According to r2SCAN, Fe$_{5}$Sb$_{2}$As$_{2}$ in Imm2, orthorhombic has a magnetic moment per atom of 1.36 μ_B/atom.
At the LDA level, a copper dopant on a chromium site (Cu$_{Cr}$) in A15 Cr$_{3}$Si (1 out of 24) shows an electronic density of states near the Fermi level (within about 0.4 eV) of 0.752 states/eV per atom.
At the HSE06 level, the (001) surface plane of PdLaGe$_{2}$ in Cmcm, orthorhombic (4.4 Å slab) shows a calculated band gap of 0.00 eV.
According to optB88-vdW, a neutral sulfur monovacancy (V$_{S}$) (next to 6 Zr) in ZrHfCS in P$\bar{6}$m2, hexagonal (32-atom supercell, referenced to the pure elements) (remark: doubtful: it includes the strain energy of another functional's geometry) has a ΔE$_{f}$ of 4.53 eV.
According to PBEsol, a neutral Al-on-Cu antisite (site 3 of 3) in Ca2Cu4AlGe3 in P-4m2 (30-atom cell) (remark: doubtful) has an electronic density of states near the Fermi level (within about 0.4 eV) of 0.339 states/eV per atom.
According to LDA, a neutral ruthenium monovacancy (V$_{Ru}$) (next to 9 Al, 1 Ni and 4 Ru) in Al$_{6}$NiRu$_{3}$ in Amm2, orthorhombic (30-atom supercell, referenced to the pure elements) (remark: doubtful: it includes the strain energy of another functional's geometry) has a ΔE$_{f}$ of 2.08 eV.
According to PET-OMat-S (machine-learned potential), the (100) surface of Mg3Ag3Zn2 in Immm (5.0 Å film) has a surface energy of 0.89 J/m^2.
According to PBEsol, the (11$\bar{2}$0) surface plane of CdTlAsBr$_{6}$ in P312, trigonal (13.9 Å slab) has an E$_{vac}$ − E$_{VBM}$ of 6.78 eV.
At the PET-OMat-S (machine-learned potential) level, PdCa$_{2}$ in P$\bar{6}$2m, hexagonal (remark: without LO-TO splitting) shows a highest-frequency Γ mode without LO–TO splitting of 225 1/cm.
According to PBEsol, CdPdCa in Pnma, orthorhombic has an enthalpy of formation of -0.58 eV/atom.
At the AM05 level, a neutral lithium monovacancy (V$_{Li}$) (next to 3 Sb) in ordered Li$_{3}$As$_{0.5}$Sb$_{0.5}$ in P$\bar{6}$m2, hexagonal (cell size N$_{atoms}$ = 24) shows a calculated HOMO-LUMO gap of 0.000 eV.
At the HISS level, a neutral oxygen monovacancy (V$_{O}$) (site 3 of 3) in IrLa$_{2}$NaO$_{6}$ in P2$_{1}$/c, monoclinic (cell size N$_{atoms}$ = 40) shows a calculated maximum gap around the Fermi energy of 1.397 eV, a calculated HOMO-LUMO gap of 1.314 eV, a net spin magnetisation per cell of 6 Bohr magnetons and a max. atomic spin moment m$_{s}$ of 1.142 Bohr magnetons.
At the r2SCAN level, Pt$_{2}$SnNbS$_{8}$ in C2/m, monoclinic shows an electronic density of states near the Fermi level (within about 0.4 eV) of 0.196 states/eV per atom.
At the r2SCAN level, the (001) surface plane of Zr$_{8}$La in I4/mmm, tetragonal (4.5 Å slab) shows a surface energy of 1.19 J/m^2.
At the PBEsol level, a neutral calcium monovacancy (V$_{Ca}$) (20-fold site) in Ga$_{2}$Cu$_{7}$Ca$_{3}$ in C2/m, monoclinic (cell size N$_{atoms}$ = 36) shows an electronic density of states near the Fermi level (within about 0.4 eV) of 0.455 states/eV per atom.
At the HSE06 level, the (11-20) surface of CsLiTlBi in R3m (7.3 Å film) shows an E$_{vac}$ − E$_{VBM}$ of 3.28 eV.